Simulation summary

CdCl2-type NiCl2 (R-3m) / rev-vdW-DF2 / unit cell dimension a 3.449 Å / c-axis lattice parameter 16.96 Å / mass per unit volume 3.695 g/cm^3 / average nearest-neighbor distance 2.384 Å / mean layer spacing 5.654 Å [measured: a = 3.47 Å, density 3.55 g/cm³ (hexagonal, 298 K)]
Ga3PSb2 (P3m1) / PBE / unit cell dimension a 4.220 Å / c-axis lattice parameter 20.89 Å
Hf2ZrSe6, sheet / PBEsol / unit cell dimension a 6.443 Å / average nearest-neighbor distance 2.659 Å / thickness t measured between outermost atomic centres 3.148 Å / mean Se–neighbor distance (3 nearest neighbors) 2.663 Å
ScAlO3 (R32), P substituting for O (next to 2 Al and 2 Sc), 1 in 24 / PBE / unit cell dimension a 5.145 Å / c-axis lattice parameter 14.12 Å / average bond length at the dopant site (4 nearest neighbors) 2.346 Å / change in average atomic volume 5.199 %
LaNaO6Ti2 (I-42m) / r2SCAN / unit cell dimension a 5.430 Å / c-axis lattice parameter 7.819 Å
FeMnNi2 (P4/mmm), nickel-site copper, 25% Cu / PBE / unit cell dimension a 2.596 Å / c-axis lattice parameter 7.094 Å / average bond length at the dopant site (12 nearest neighbors) 2.584 Å / change in average atomic volume 0.920 %
SnScSbTe4, sheet / LDA / unit cell dimension a 4.196 Å / thickness t measured between outermost atomic centres 10.65 Å
Cd3SSeTe (P3m1) / PBEsol / unit cell dimension a 4.324 Å / c-axis lattice parameter 10.63 Å / mass per unit volume 5.557 g/cm^3 / average nearest-neighbor distance 2.602 Å / closest atom–atom distance 2.525 Å
MgAl2Si2, (11-20) film, about 8 Å thick (on the ordered crystal's own axes) / PBEsol / unit cell dimension a 6.589 Å / lattice constant b 7.035 Å / average nearest-neighbor distance 2.540 Å / thickness t measured between outermost atomic centres 6.505 Å
HfZrTi2N4 (Pmmm) / r2SCAN / unit cell dimension a 3.128 Å / lattice constant b 4.411 Å / c-axis lattice parameter 6.262 Å
B2 AgMg (Pm-3m) / PBE / unit cell dimension a 3.333 Å [measured: a = 3.287 Å (CsCl type (B2))]
O3SSn2 (R-3m) / r2SCAN / unit cell dimension a 6.727 Å / c-axis lattice parameter 15.20 Å / mass per unit volume 5.309 g/cm^3 / average nearest-neighbor distance 2.178 Å / mean S–neighbor distance (3 nearest neighbors) 2.531 Å
Co8NbTa2Ti (P3m1), cobalt-site aluminum (site 1 of 4), 4.17% Al / PBEsol / unit cell dimension a 4.710 Å / c-axis lattice parameter 7.598 Å / average bond length at the dopant site (6 nearest neighbors) 2.382 Å / change in average atomic volume 0.796 %
Co3GeSi2Ti3 (P31m) / PBEsol / unit cell dimension a 5.975 Å / c-axis lattice parameter 3.736 Å
Al2CoRu (Fm-3m), aluminum-site tin, 1 in 16 / PBEsol / unit cell dimension a 5.846 Å / average bond length at the dopant site (8 nearest neighbors) 2.570 Å / change in average atomic volume 1.692 %
wurtzite InN, indium-site mercury, 1 in 18 / r2SCAN / unit cell dimension a 3.553 Å / c-axis lattice parameter 5.760 Å / average bond length at the dopant site (4 nearest neighbors) 2.297 Å / change in average atomic volume 0.678 %